Computed values

We ran r²SCAN on the lanthanum hafnium zirconium oxide La₂HfZrO₇ (No. 8) (pressure: 15 GPa) and found that its lowest optical phonon frequency at Γ (imaginary shown as negative) is 106.2 cm^-1, its average ε∞ is 4.863 and its direction-averaged n(0) is 2.205. When the strontium silver cadmium phosphide Sr₃Ag₂Cd₂P₄ (No. 164) is calculated with AM05 (remark: doubtful: the gap is so narrow that the bands may be crossed or inverted), the calculated E_gap is 0.14 eV. When GaNbO4 (P21212) is calculated with GGA-PBEsol, the hole eff. mass (directional harmonic avg.) is 1.777 m_0, the G_VRH is 49.93 GPa, the modulus of elasticity (Hill average) is 137.1 GPa, the Poisson's ratio (Voigt–Reuss–Hill average) is 0.373 and the longitudinal sound velocity vl (polycrystalline) is 6.492 km s⁻¹. When intermetallic ScZrRh₂ (No. 123) is calculated with MACE-MPA-0 (machine-learned potential), the C44 is 44.23 GPa, the Poisson's ratio (Voigt–Reuss–Hill average) is 0.369, the longitudinal sound velocity vl (polycrystalline) is 4.891 km s⁻¹, the vt (polycrystal) is 2.231 km s⁻¹ and the Debye temperature ΘD from the average sound velocity is 288.7 K. When TiTeHI (No. 160) is calculated with r2SCAN+D3(BJ), the lowest optical phonon frequency at Γ (imaginary shown as negative) is 91.93 cm^-1. We ran PET-MAD-S 1.6 (machine-learned potential) on NbMoPt4 (Pmmm) and found that its ΔHf is -0.57 eV/atom. We ran PET-OMat-S (machine-learned potential) on SrNiCu2 (R3m) and found that its volume is 19.4 Å³/atom. We ran SevenNet-0 (machine-learned potential) on the lanthanum thallium oxide LaTlO₃ (No. 194) and found that its C44 is 42.09 GPa, its Poisson's ratio (Voigt–Reuss–Hill average) is 0.343, its longitudinal sound velocity vl (polycrystalline) is 4.441 km s⁻¹, its vt (polycrystal) is 2.172 km s⁻¹ and its Debye temperature ΘD from the average sound velocity is 282.8 K. We ran GGA-PBEsol on ordered In₀.₂Al₀.₈P₀.₈Sb₀.₂ (No. 160) and found that its Debye temperature ΘD from the average sound velocity is 391.5 K. When the indium aluminum oxide InAlO₃ (No. 160) is calculated with GGA-PBEsol, the lowest optical phonon frequency at Γ (imaginary shown as negative) is 180.1 cm^-1, the average ε∞ is 4.011, the average κL at 300 K is 28.17 W/mK, the lattice contribution to the thermal conductivity normal to the c axis at 300 K is 30.10 W/mK, the lattice thermal conductivity parallel to c (300 K) is 24.32 W/mK and the average κL at 300 K (isotopically pure) is 28.23 W/mK. We ran r²SCAN on Ga₂SiSe (No. 122) and found that its lowest optical phonon frequency at Γ (imaginary shown as negative) is 74.21 cm^-1, its average ε∞ is 11.05 and its direction-averaged n(0) is 3.324. When Rb₂KAt₃ (No. 164) is calculated with GGA-PBEsol, the static εr is 5.6.